Simulation summary

trigonal Se in P3221 (biaxial ε_∥ = +0.5%, (0001) plane) was studied in r2SCAN+D3(BJ), where its lattice constant c equals 5.011 Å, its density equals 4.817 g/cm³, its mean distance to the nearest neighbour equals 2.382 Å, its shortest distance from Se to its first shell of neighbours equals 2.382 Å, its longest distance from Se to its first shell of neighbours equals 2.382 Å and its strain normal to the (0001) plane equals -0.213 %. When unstrained Se (gray (metallic), hexagonal, P3121) is measured, the density is 4.81 g/cm³ (293 K). When unstrained Se (metallic, hexagonal A8, P3121) is measured, a = 4.364, c = 4.959 Å (298 K).

Within MACE-MPA-0 (machine-learned potential), BaSrHf2O6 in Cmmm (+1.5% uniaxial strain along [100]) is found to have a volume of 14.6 Å³ per atom.

Within MACE-MPA-0 (machine-learned potential), SnPd3 in Pmmn is found to have a formation energy of -0.49 eV per atom.

Within r²SCAN, CuPbTe2 in P4/mmm is found to have a density of states within about 0.2 eV of the Fermi level of 0.629 states/eV per atom.